Calculated properties

compound, symmetry, system, method, remark, surface energy per unit area [J m⁻²]
NiFe(112̄0) surface, R3̄m, 7.6 Å film, DFT-PBE, -, 2.19
GaIn₄As₂Sb₃(112̄0) surface, R3m, 4.4 Å film, DFT-r2SCAN, doubtful: it includes the strain energy of another functional's geometry, 0.39